compound & space group & method & remark & result \\
\hline
ThHf2O6 & P321 & r2SCAN+rVV10 & - & magnetization M 0.0 μB per atom \\
Pt2K3O4 & Cmcm & r²SCAN & the magnetic order is undecided & maximum local moment m_max 0.24 Bohr magnetons; volume magnetization μ0M 0.07 T; energy of the lowest non-ferromagnetic order relative to the ferromagnetic state 0.0 meV per magnetic atom \\
GdCoO2 & R-3m & GGA-PBE & - & ΔEf -2.1 eV/atom \\
ThSiS & P4/nmm & GGA-PBE & - & mean atomic volume 22 A^3/atom \\
Au5RhLa3 & Amm2 & r²SCAN & - & ΔEf -0.8 eV/atom \\
Rh8P3 & Pm-3m & r²SCAN & - & ΔEf -0.5 eV/atom \\
LiMg2InS4 & Pmn21 & r2SCAN+rVV10 & - & ΔEf -1.4 eV/atom \\
MoLaN3 & R3c & r²SCAN & - & density 7.00 g cm⁻³; energy relative to competing phases -7 meV per atom; energy of cohesion 5.88 eV/atom \\
Cs2VO6As & P21/m & r²SCAN & - & ΔEf -2.1 eV/atom \\
Rh2Ge3Te3 & R-3 & r²SCAN & - & ΔEf -0.4 eV/atom \\
Be2BPS6 & C2 & HSEsol & - & mean atomic volume 16 A^3/atom \\
CoMg3O4 & Pm-3m & PBE+U & - & magnetization M 0.0 μB per atom \\